Simulation summary

When Hf-site Au (AuHf) in monoclinic HfO2 [P2_1/c] (charge -3) is calculated with DFT (r2SCAN), the atoms-in-molecules (AIM) charge of one hafnium atom 3.8 Å from the defect's center is 2.65 e, the atoms-in-molecules (AIM) charge of one oxygen atom 3.8 Å from the defect's center is -1.26 e, the atoms-in-molecules (AIM) charge of one oxygen atom 3.9 Å from the defect's center is -1.36 e and the atoms-in-molecules (AIM) charge of one hafnium atom 3.9 Å from the defect's center is 2.65 e.